Q: What does DFT (PBEsol) give for MgMn6Sn6 (space group P6/mmm)?
A: The net magnetization is 1.0 μB/atom.

Q: What does AM05 give for RuFe2Pd (space group P4/mmm) (remark: doubtful)?
A: The net magnetization is 0.0 μB/atom.

Task: estimate the DFT (r2SCAN) result for cubic cobalt (Co) (space group No. 225) (at 10 GPa).
Answer: net magnetization 1.8 μB/atom
As measured, Co (fcc, Fm-3m) at ambient pressure has a saturation moment per atom of 1.7 μB (bulk phase value).

Task: estimate the PW91 result for tetragonal Fe$_6$PtCo (space group No. 123) (+3% biaxial strain in the (110) plane).
Answer: net magnetization 2.3 μB/atom